Computed values

We ran r2SCAN on an Al1 As1 Ga1 N1(11-20) slab (P3m1, No. 156) (film thickness 10.8 Å) and found that its surface energy is -0.03 J/m2.
When a 2D form of 12R-lead diiodide (3-layer stack) is calculated with PBE+D3(BJ), the electron affinity is 3.79 eV.
When Si8Ge3C (Pm) is calculated with PBEsol, the volume is 17.9 Å³/atom.
When an Au2 Ba1(11-20) slab (P6/mmm, No. 191) (film thickness 9.6 Å) is calculated with PBEsol, the work function is 3.22 eV.